Simulation summary

compound, space group, system, method, remark, result
a-SiOCN containing 11 at.% H (Si40O40N18C10H14 cell), -, "reaction Si-N + H2S → Si-SH + H-N of one molecule with one Si-N bond, cleavage of one typical 1.74 Å bond between the attacked Si (bonded to 2 O, 2 N) and N (bonded to 3 Si, at 107° and 124° to the cleaved bond)", r2SCAN+rVV10, "the glass is a bond-switching model; rough, as the saddle's unstable mode wasn't resolved", "zero-point energy (ZPE) contribution to the transition state energy, referenced to the isolated molecule and the empty glass 0.11 eV"
interstitial H near the Si3N4/GaN(1-100) interface, -, "2.2 Å into GaN from interface 2, charge +1 configuration bonded to 1 N, charge -1 configuration bonded to 3 Ga", TASK, one site in one model; shallow levels aren't counted; its rebonding leaves an atom further out short of a bond, equilibrium trap charge state with the Fermi level at Ev of GaN 1 e; lowest-energy charge state with the Fermi level at the GaN CBM -1 e
solid Co(C19H29Si) (C19H29Si has SMILES CC1=C(C)C(C[Si]([c-]2cccc2)(C(C)C)C(C)C)=C1C), -, "molecular solid, space group: P21/c, formula units per primitive cell: 4", rev-vdW-DF2, -, mean r(Co–C) 2.013 Å; closest approach of carbon and hydrogen atoms in different molecules 2.66 Å; shortest intermolecular H···H distance 2.15 Å; shortest intermolecular C···C distance 3.55 Å
"(110) surface of molybdenum, initially bare, with 4.8 sulfur atoms added per square nanometer", -, "recoil ejection of S from the surface, outward normal impulse on an outermost sulfur atom bound to the surface via 3 molybdenum neighbors, recoil energy 6.297 eV, one trajectory in a 0.84 nm² simulation cell at 0 K", r2SCAN molecular dynamics, -, E⊥(S) at t = 8.9 fs 4.97 eV; E⊥(S) at t = 19.91 fs 2.84 eV; E⊥(S) at t = 35.28 fs 1.37 eV; E⊥(S) at t = 52.91 fs 0.76 eV; E⊥(S) at t = 82.58 fs 0.40 eV
elementary step C6H6* → CHCHCHCHCHCH* on the Pt(111) surface, -, -, RPBE//rev-vdW-DF2, not checked against measurements, "reaction energy E_rxn, non-interacting separate adsorbates 1.03 eV"
"substrate-free Hf0.5Zr0.5O2 film with a thickness of 8 cation layers, cut parallel to the (111) plane of the polar Pca21 crystal", -, "polarization along c, alternating Hf and Zr planes, 4 O per 45 Å² cell on each surface replaced by 2 F each", PBEsol on r2SCAN+rVV10 geometries, not checked against measurements; includes the effect of the field from its faces' net charge, "area-normalized excess energy ΔE/2A (average of both faces, relative to the crystal and free HF and H2O at 0 K) -0.751 J m⁻²; total energy referenced to the monoclinic (P21/c) bulk crystal and isolated HF and H2O at T = 0 K -77.7 meV per cation"
hydroxylated m-ZrO2(-111) slab with 4.5 bridge-bonded OH per nm² of surface, -, "Hf atom (in Cl2Hf; bonded to 2 Cl, and to 4 O of the surface) of the adsorbed product of the step O-H* + O-HfCl3* → (O)2HfCl2* + HCl (earlier: HfCl4 binds at O-H and loses Cl as HCl), adsorbed at an areal density of 0.75/nm²", HSE06 ΔSCF on r2SCAN+rVV10 geometries, "its lab check passed, but had no case like this; its calibration, in a metal, may not carry over; the product may have lower forms; less sure for a transition metal in a compound", "EB(Hf 4f7/2) (adsorbate-free surface E_vac = 0, calibrated to one experimental line) 20.43 eV"
C-type scandium(III) oxide, -, "interstitial silver, in the energetically most favorable arrangement on its migration route", DFT-HSE06, a rival form or path lies close; not checked against measurements, "relaxation volume for q = +1, EF at the VBM 14.4 Å^3; relaxation volume at charge +1, Fermi level at the bottom of the conduction band 15.7 Å^3"
"initially adsorbate-free anatase TiO2(001) with 10.9 × 10¹⁴ O atoms/cm² replaced, 2 F for each O", -, "reaction O(surface) + 2 HF(g) → 2 F(surface) + H2O(g), in-plane supercell area: 1.28 nm2", RPA@PBEsol//r2SCAN+rVV10, "not checked against measurements; a rebuilt layer, which a real surface needn't reach; the starting surface has a lower form", mean energy change of the reaction on going from zero to this coverage -1.15 eV
aqueous cleavage of the W-O bond of WO2(OH)-OWO2OH (a cluster model of WO3) by oxalic acid, -, "with 3 extra explicit water molecules and 1 M etchant, route where the new group first attaches to the metal", ωB97M-V/SMD//B3LYP-D4, "this method missed its lab check; no saddle was found, so a constrained structure stands in for it; includes the metal's uptake of water; the metal may hold too few waters; forms with a further bridge, which can be much lower, were left out", G(TS2) − ΣG(isolated reactants) for the W–O bond-forming step at 25 °C -12.7 kJ/mol
Cu(iPr-amd) adsorbed on Al/Cu-terminated θ-CuAl2(101), -, "iPr-amd: N,N'-diisopropylacetamidinate", optB88-vdW//rev-vdW-DF2, the same calculation in rev-vdW-DF2 missed its lab check, Ead (negative = bound) -4.53 eV; formation energy w.r.t. Cu(s) + CH4(g) + NH3(g) + H2(g) 4.93 eV
bare NiAl(110), -, "ordered monolayer of the thiol C11H25NS (R-SH → RS* + ½ H2, R = 11-aminoundecyl), 4.33 molecules per nm², 1 per cell", optB88-vdW on rev-vdW-DF2 geometries, this kind of calculation missed its lab check; such changes were mostly too negative; noisy by about 0.05 eV, work function difference (coated minus uncoated) -2.43 eV
β-Si3N4(10-10) with 4.5 NH2 and 4.5 NH per nm², -, "etch step (*N)3Si(NH2) + HF(g) → (*N)2SiF(NH2) + *NH (HF breaking the Si-N back bond), 1.32 nm² cell", r2SCAN+rVV10, -, Si-F distance at the transition state (a bond that the reaction forms) 2.32 Å; N-H distance at the transition state (a bond that the reaction forms) 1.09 Å; fluorine–hydrogen separation in the transition state for the bond that breaks 1.44 Å; silicon–nitrogen separation in the transition state for the bond that breaks 1.98 Å; TS imag. freq. (lower limit) 227 cm-1
diffusion of the pair of substitutional Zn and a vacancy on Al sites along the coincidence interface of Al3Sc(111) with O-terminated α-quartz SiO2(0001), -, "matched at 3:4 surface cells, rotated by 30°, SiO2 strained by 1.7% and 1.7%", DFT-PBEsol, the same calculation in r2SCAN missed its lab check; an idealized interface; a lower structure may exist, E_seg relative to the same defect in bulk Al3Sc (negative = bound) -1.93 eV
α-cristobalite SiO2(101) surface with 4.9 single silanol groups per nm², -, "band of the bend of OH bonded to Si (mixed with the Si-O stretch of OH bonded to Si; motion of the slab's own bonds; the 2nd highest in wavenumber of 3 such; one mode per cell) at the reacting site before the step B-O-H* + HfCl4 → B-O-HfCl3* + HCl (earlier: BCl3 binds at O-H and loses Cl as HCl, then H2O replaces the grafted group's Cl with OH, releasing HCl (twice)), slab model with a cell area of 1.6 nm²", DFT-PBEsol, not checked against measurements, out-of-plane IR intensity per cell 190 km/mol
perovskite-type CaTiO3 co-doped on the Ti sublattice with 1 In and 1 Ta per 8 formula units, -, "stress-free P1 structure, lowest-energy arrangement identified", r2SCAN+rVV10, not checked against measurements, proportion of the valence band edge derived from oxygen states 0.87; proportion of the valence band edge derived from indium states 0.08; Ti weight at the conduction band minimum (CBM) 0.84; Ta weight at the conduction band minimum (CBM) 0.11
pristine AlN(10-10), -, "ordered monolayer of the thiol C12H23F3S (R-SH → RS* + H*, R = 12,12,12-trifluorododecyl, H* on a surface anion), packing density 4.32 molecules/nm², 2 per supercell", rev-vdW-DF2, not checked against measurements, "ΔE_rxn per molecule (vs uncoated surface + gas, negative if favourable) -3.91 eV; ΔE_rxn per unit area (vs uncoated surface + gas, negative if exothermic) -16.9 eV/nm²"
Ge-Ge bond scission of the Ge model cluster GeH2(OH)-GeH3 by F⁻ in the presence of NH4⁺ in water, -, "3 extra explicit H2O, [preassociated etchant] = 1 M, associative mechanism", ωB97M-V/SMD//B3LYP-D4, this method missed its lab check; ωB97M-V's barriers for Ge and SiGe are far above those from measured etch rates, "ΔG‡(25 °C, largest rise from reactants or any earlier minimum) 125.6 kJ/mol; log₁₀(k_TST/s⁻¹) per bond (25 °C, [preassociated etchant] = 1 M) -9.2"
ordered Mg0.75Cd0.25Te, P-43m, "tin atom occupying a tellurium lattice site, alloy with an ordered atomic arrangement", DD-RSH-CAM, "spin-orbit coupling matters here, and is left out", (-/2-) level relative to the valence band maximum 2.75 eV; (-/2-) level's depth below the conduction band minimum 0.60 eV
T-phase (P4mm) PbTiO3 (001) layer between two grounded Fe (001) contacts, -, "N = 17 cation planes, TiO2 termination, bcc Fe electrodes strained into registry with the film, abrupt monodomain model, counting from the interface the polarization points away from", r2SCAN+rVV10, not checked against measurements, layer-resolved density of states at EF for cation layer 7 0.032 per eV per cation; layer-resolved density of states at EF for cation layer 8 0.00085 per eV per cation; layer-resolved density of states at EF for cation layer 9 0.085 per eV per cation; layer-resolved density of states at EF for cation layer 10 0.0018 per eV per cation; layer-resolved density of states at EF for cation layer 11 0.18 per eV per cation; layer-resolved density of states at EF for cation layer 12 0.0032 per eV per cation
amorphous 2:1:1 indium-gallium-zinc oxide, -, "O atom (bonded to 2 In and 2 Zn; 2.92 Å from the defect) at an O vacancy with one H 2.6 Å away (charge -1; as H on metal; the missing O was bonded to 1 In, 1 Ga and 2 Zn; the metals nearest to the vacant site are Ga at 1.6 Å, In at 1.7 Å, Zn at 2.2 Å, Zn at 2.3 Å and Zn at 3.6 Å)", DFT-r2SCAN, "not checked against measurements; a learned potential made the glass; metals trap two of the electrons, and in HSE06 such forms are almost never as stable as charge +1; without the cell's charged background, about 0.2 eV higher per unit of positive charge; with the core hole its sign may differ", "initial-state O 1s core-level shift (CLS) from the mean O binding energy in the defect-free film -0.23 eV; initial-state contribution to the O 1s binding energy shift, referenced to the same atom with no defect present -0.04 eV"
F-terminated bixbyite In2O3(111) (3.4 F nm⁻²), -, "reaction In(NH2)3* → In vacancy + In(NH2)3(g) at a top In atom (originally bonded to 3 O and 3 F), in-plane supercell area: 1.78 nm2", HSE06-D3(BJ)//r2SCAN+rVV10, not checked against measurements, desorption energy of the etching product 5.72 eV
β-PbF2 (111) surface, -, "reaction Pb* + CO(g) → Pb(CO)* at a top Pb atom (originally bonded to 7 F), in-plane supercell area: 1.35 nm2", r2SCAN+rVV10, not checked against measurements; a state may be metastable, energy change on ligand uptake 1.07 eV
rock salt Zn0.67Mg0.33O with Li on 4.17% of the cation sites and compensating vacancies on 2.08% of the O sites, -, "stress-free, one quasi-random Zn30Mg16Li2O47 cell", DFT-r2SCAN, the same calculation in r2SCAN+rVV10 missed its lab check, relative energy with respect to the wurtzite phase 33.4 meV per formula unit
aqueous oxidation of the Ge-Ge bond of Ge(OGeH3)3-GeH3 (a cluster model of germanium under its native oxide) by HO2⁻, -, "with 3 extra water molecules treated explicitly, 1 mol L⁻¹ etchant, oxidation via a multistep mechanism", LC-ωPBE-D3(BJ)/SMD//B3LYP-D4, this method missed its lab check, "complexation free energy at 25 °C (reactant complex minus separated reactants) 16.4 kJ/mol; ΔG‡(TS1) vs. separated reactants (Ge–O formation, 25 °C) 27.0 kJ/mol; Gibbs free energy change for forming the intermediate adduct from the separated reactants at 25 °C 13.5 kJ/mol; relative free energy ΔG of transition state 2 (Ge–O formation with rupture of Ge–Ge and O–O) at 25 °C with the separated reactants taken as zero 106.5 kJ/mol; relative free energy of the product complex (PC) at 25 °C, with the sum of the isolated reactants set to zero -358.0 kJ/mol"
LiF (100), -, "reaction Li(CH3COO)* → Li vacancy + Li(CH3COO)(g) at a top Li atom (originally bonded to 5 F), in-plane supercell area: 1.18 nm2", ωB97M-V//r2SCAN+rVV10, not checked against measurements, desorption energy of the etching product 3.14 eV
the aqueous cleavage of the Si-H bond of Si(SiH3)2(OH)-H (a cluster model of silicon) by water (helped by H3PO4), -, "3 further explicit waters, etchant at 1 mol/L, associative path", ωB97M-V/C-PCM//B3LYP-D4, this method missed its lab check; the change with temperature is unreliable, decadic logarithm of the Eyring–Polanyi rate per bond in s⁻¹ at 80 °C with etchant at 1 mol dm⁻³ -5.6; decadic logarithm of the Eyring–Polanyi rate per bond in s⁻¹ at 160 °C with etchant at 1 mol dm⁻³ -4.2
Si4O5N2 on Si(001), -, O atom (bonded to 2 Si at 1.59 to 1.66 Å with an angle of 149°; 2.7 Å from the defect's centre; 0.7 Å into the amorphous Si4O5N2 from the interface) at a regular Si-Si bond with added F (charge -1; 1.0 Å into the Si from the interface) in a stack, r2SCAN ΔSCF on HSE06 geometries, atoms' shifts narrowly missed their lab check; one small model of the interface; atoms move off their sites; a bond of the stack has broken, O 1s binding energy shift relative to the average inside the defect-free amorphous Si4O5N2 -1.73 eV
clean TiN(100) surface, -, "Ti atom (bonded to 4 Br, and to N of the surface) of intact adsorbed TiBr4, adsorbed at an areal density of 0.86/nm²", PBEsol ΔSCF on r2SCAN+rVV10 geometries, not checked against measurements; less sure for a transition metal in a compound, EB(Ti 2p3/2) + Φ(adsorbate-free surface) − EB(Ti 2p3/2 of Ti bonded to 4 Br in gas-phase TiBr4) -6.13 eV
"bilayer-stepped 4H-SiC(000-1), otherwise H-saturated", -, "reaction BH2* → BH* + H* (decomposition of an adsorbed fragment; the group's H moves to a surface Si atom that is two bonds from its site) at two neighbouring atoms of a step's edge (Si-BH2 and bare Si), 2.62 nm² simulation cell", r2SCAN+rVV10, this method missed its lab check on barriers; a higher saddle may lie on the way, activation barrier 0.66 eV; backward reaction barrier 0.19 eV
amorphous In-Ga-O with In:Ga = 2:1, -, "O atom (bonded to 4 In at 2.07 to 2.46 Å), non-defective cell, melt-quench realization 7", DFT-r2SCAN, such values missed their lab check; a learned potential made the glass, oxygen-17 quadrupolar coupling C_Q 2.00 MHz; quadrupolar asymmetry 0.85
amorphous In-Ga oxide (In:Ga = 1:5), -, "O atom (bonded to 3 Ga at 1.86 to 2.03 Å), defect-free, quenched sample 6", HSE06 on r2SCAN geometries, such values missed their lab check; a learned potential made the glass, oxygen-17 quadrupolar coupling C_Q 4.21 MHz